Calculated properties

TaVNi6 in Cmmm, +3% axial strain in the [100] direction by r²SCAN+SOC -> density of states within about 0.2 eV of the Fermi level 0.528 states/eV per atom
Sc2Se in I4/mmm by LDA (VWN) -> density of states within about 0.2 eV of the Fermi level 0.849 states/eV per atom
LaPdMnGe2 in I-4m2, -1% biaxial strain in the (110) plane by AM05+SOC -> density of states within about 0.2 eV of the Fermi level 0.494 states/eV per atom, largest spin moment on one atom 3.438 μB, largest orbital moment on one atom, in size 0.013 μB
TiAgZnCd in P4mm, at the lattice parameters of TiAgZnIn by LDA -> density of states within about 0.2 eV of the Fermi level 0.775 states/eV per atom, mean Fermi velocity 3.831 10⁵ m/s
TiCr5 in C2/m, -2.4% biaxial strain in the (010) plane by LDA -> density of states within about 0.2 eV of the Fermi level 0.672 states/eV per atom
Ga5N4Sb in Imm2 by TASK -> density of states within about 0.2 eV of the Fermi level 0.094 states/eV per atom
RhAg4 in I4/m, -1.2% axial strain in the [001] direction by MS0 -> density of states within about 0.2 eV of the Fermi level 0.484 states/eV per atom, energy relative to the unstrained cell 0.523 meV/atom, uniaxial stress, positive in tension -0.817 GPa
Ba2SrRuO6 in I4/m by PBEsol+SOC (remark: not the ground state) -> density of states within about 0.2 eV of the Fermi level 0.534 states/eV per atom, largest spin moment on one atom 1.222 μB, largest orbital moment on one atom, in size 0.066 μB
ordered In0.5Ga0.5Bi in Pmm2 by PBEsol+D3(BJ) -> density of states within about 0.2 eV of the Fermi level 0.470 states/eV per atom
Sn3Si5 in R3m by PBEsol+SOC -> density of states within about 0.2 eV of the Fermi level 0.186 states/eV per atom
ordered TaZr0.5Ti0.5N2 in Cmmm, at the lattice parameters of Hf2ZrTiN4 by r2SCAN (remark: doubtful: the k-mesh, or the interpolation on it, may be too coarse) -> density of states within about 0.2 eV of the Fermi level 0.401 states/eV per atom
Hf6N2O in P-31m by HSE06 -> density of states within about 0.2 eV of the Fermi level 0.502 states/eV per atom